HSE06 run on Sc3AlN (P63/mmc) (remark: without LO-TO splitting) finished: maximum zone-center phonon frequency (no LO-TO splitting) = 716 cm^-1
HSE06 run on AlCZr₂ MAX phase (P6₃/mmc) (remark: without LO-TO splitting) finished: maximum zone-center phonon frequency (no LO-TO splitting) = 589 cm^-1
r²SCAN run on Ti3Bi2 (R-3m) (remark: without LO-TO splitting) finished: maximum zone-center phonon frequency (no LO-TO splitting) = 242 cm^-1
r²SCAN run on Hg₂Li₂PSb (R3m), under uniaxial strain of -1.5% in the [11̄00] direction, other dimensions fixed (remark: without LO-TO splitting) finished: maximum zone-center phonon frequency (no LO-TO splitting) = 299 cm^-1
GGA-PBEsol run on Al₂As₂InP (I4̄m2), ε_[110] = -3%, uniaxial (remark: without LO-TO splitting) finished: maximum zone-center phonon frequency (no LO-TO splitting) = 403 cm^-1
rVV10 run on GeS₃Se₃Zr₂ (P3m1) (remark: without LO-TO splitting) finished: maximum zone-center phonon frequency (no LO-TO splitting) = 316 cm^-1
HSE06 run on ZrGaInAl (Pmmm) (remark: without LO-TO splitting) finished: maximum zone-center phonon frequency (no LO-TO splitting) = 274 cm^-1
MACE-MPA-0 (machine-learned potential) run on Nb₂Os (P3̄m1) (remark: without LO-TO splitting) finished: maximum zone-center phonon frequency (no LO-TO splitting) = 249 cm^-1